Simulation summary

According to HSE12, a slab model of the (11$\bar{2}$0) surface of NaTiS$_{2}$ (sodium titanium disulfide) (ca. 10 Å thick) (remark: doubtful: this k-mesh is coarse for a metal) has a work function φ of 3.6 eV.
According to PBEsol, the C$_{3}$NbTaTi$_{2}$(11$\bar{2}$0) surface (R3m, #160) (4.6 Å thick layer) has a work function φ of 3.6 eV.